Computed values

Within optB88-vdW, AuAgZn2 (space group Fm-3m) is found to have a DOS within ~0.2 eV of E_F of 0.237 states/eV per atom and a mean carrier speed at the Fermi energy of 14.53 10⁵ m/s.